Calculated properties

ordered CaGa₁.₅Al₀.₅, slab model of the (010) surface, around 9 Å in thickness, indices relative to the ordered structure's axes, outermost Al exchanged for In | GGA-PBEsol | E_vac − EF: 3.8 eV
hexagonal Ni₂AuIn [#183], (101̄0)-oriented surface, 5.8 Å slab | GGA-PBEsol | surface energy: 1.4 J m-2
orthorhombic SrAgAl₂Si [#44], (100)-oriented surface, 6.3 Å slab | GGA-PBEsol | E_vac − EF: 3.8 eV
hexagonal CaCu₂Si [#194] | r²SCAN+D3(BJ) (remark: doubtful) | near-Fermi-level density of states (DOS, window half-width ≈ 0.4 eV): 0.307 states/eV per atom
YScCu2 [P4/mmm], (110) surface, 4.7 Å film | HISS (remark: doubtful: it includes the strain energy of another functional's geometry) | surface energy: 1.2 J m-2
tetragonal TiAg₄ [#87], (100)-oriented surface, 9.6 Å slab | r2SCAN meta-GGA | surface energy: 1.6 J m-2
orthorhombic Hf₂ZrPt₃Al₃ [#38] | PET-MAD-S 1.6 (machine-learned potential) (remark: doubtful: it relaxed to a cell whose proportions differ from the given one's by over 8%) | isotropic aggregate VS: 2.198 km s⁻¹ | elastic Debye temperature θD: 282.8 K
hexagonal ZrMn₆AlIn₃Sn₂ [#187] | BEEF-vdW (remark: doubtful: it includes the strain energy of another functional's geometry) | E_form: 0.0 eV/atom
orthorhombic BaZnIn₄ [#63], (110)-oriented surface, 4.5 Å slab | HSE12s | near-Fermi-level density of states (DOS, window half-width ≈ 0.2 eV): 0.474 states/eV per atom
monoclinic LaZnF₅ [#15] | r2SCAN meta-GGA | a-axis length: 9.330 angstrom | b: 6.762 angstrom | c: 7.968 angstrom
Mg2La2Sb2N [I4/mmm], (100) surface, 9.1 Å film | DFT-LDA | near-Fermi-level density of states (DOS, window half-width ≈ 0.2 eV): 0.392 states/eV per atom
tetragonal FrCuF₃ [#140] | r2SCAN meta-GGA | a-axis length: 6.652 angstrom | c: 7.868 angstrom | mass per unit volume: 6.555 g/cm^3 | mean nearest-neighbour (NN) spacing: 2.121 angstrom | shortest interatomic distance: 1.843 angstrom
Pb4GeTe5 [I4], (100) surface, 15.0 Å film | DFT-LDA (remark: doubtful: it includes the strain energy of another functional's geometry) | surface energy: 0.3 J m-2
hexagonal YPd₂Al₃ [#191] | r2SCAN meta-GGA | near-Fermi-level density of states (DOS, window half-width ≈ 0.4 eV): 0.394 states/eV per atom
tetragonal Ti₃WIr₂ [#123] | GGA-PBEsol | softest optical mode frequency at q = 0 (negative if unstable): 90.09 cm^-1
trigonal In₅GaP₂As₄ [#156], neutral V_As defect (site 2 of 4), supercell size: 48 atoms, reference: pure elements | PET-OMat-S (machine-learned potential) | E_f: 2.2 eV
tetragonal Cd₃SnS₄ [#123], P_S defect (next to 5 Cd and 1 Sn), substituted fraction x = 1/16 | GGA-PBEsol (remark: doubtful) | ΔE_sub: 1.3 eV
trigonal ZrTaC₂ [#156], neutral Zr_Ta defect (site 1 of 3), 36-atom supercell | r²SCAN+SOC | near-Fermi-level density of states (DOS, window half-width ≈ 0.4 eV): 0.249 states/eV per atom
tetragonal ordered SnS₀.₂Se₀.₈ [#139], (110)-oriented surface, 11.8 Å slab | r2SCAN meta-GGA | electron affinity: 3.4 eV
Y₃Zn₂Ga, slab model of the (110) surface, ~8 Å thick, outermost Ga replaced by Sn | DFT-LDA | near-Fermi-level density of states (DOS, window half-width ≈ 0.2 eV): 0.812 states/eV per atom
orthorhombic La₂IrGe₃ [#69], Pd_Ir defect, substituted fraction x = 1/4 | r2SCAN meta-GGA | near-Fermi-level density of states (DOS, window half-width ≈ 0.4 eV): 0.403 states/eV per atom
monoclinic PbSn₃S₄ [#6] | r²SCAN+rVV10 | me*: 0.22 m_e
Co3Pt3Ni [R3m] | EAM (force field) (remark: without LO-TO splitting) | maximum zone-center phonon frequency (no LO-TO splitting): 293 cm^-1
rhombohedral In₂Ga₅Sb₇ [#160], neutral V_Sb defect (site 1 of 7), supercell size: 42 atoms, reference: pure elements | r²SCAN+D3(BJ)-ATM (remark: doubtful: it includes the strain energy of another functional's geometry) | E_f: 3.4 eV